{"formula": "Pt4NiHg", "sg": "P4/mmm", "case": "on the lattice of Pt4NiZn", "xc": "AM05+SOC", "magnetic moment [μB/atom]": 0.11}
{"formula": "Co₉AgCu₂", "sg": "P-1", "case": "P-1-type order, 67% pairs of dissimilar atoms", "xc": "HSE06", "magnetic moment [μB/atom]": 1.47}
{"formula": "MnCo₄Pt", "sg": "P2/m", "case": "+4.5% uniaxial deformation along [100], cell otherwise fixed", "xc": "r2SCAN", "magnetic moment [μB/atom]": 1.90}
{"formula": "Ti₂ZrMoSe₈", "sg": "C2/m", "case": "+1.5% biaxial strain parallel to (100)", "xc": "HSE06", "magnetic moment [μB/atom]": 0.17}
{"formula": "Mn₃PtNi₄", "sg": "I4/mmm", "xc": "PBEsol", "magnetic moment [μB/atom]": 0.73}
{"formula": "GdVO₄", "sg": "I4₁/amd", "case": "+1.5% strain applied along the [110] axis", "xc": "v2-sregTM", "magnetic moment [μB/atom]": 1.17}
{"formula": "PuGa₂", "sg": "P6/mmm", "case": "(11-20) in-plane biaxial strain of +2.25%, no out-of-plane cell relaxation", "xc": "WC", "magnetic moment [μB/atom]": 1.88}
{"formula": "Ba₂MnTeO₆", "sg": "P4/mmm", "xc": "PBEsol", "magnetic moment [μB/atom]": 0.36}